Computed values

We ran RPBE + harmonic transition-state theory on rescaled rev-vdW-DF2 geometries and vibrations on inward transport of boron atoms at the (111)-oriented rhodium surface (1.8 B atoms/nm², from its most stable site up to 2.15 Å deep to that 2.15 to 4.3 Å deep) (remark: not checked against measurements) and found that its base-10 logarithm of the rate constant in s⁻¹ at 200 °C is -16.5, its base-10 logarithm of the rate constant in s⁻¹ at 300 °C is -11.4 and its base-10 logarithm of the rate constant in s⁻¹ at 400 °C is -7.8.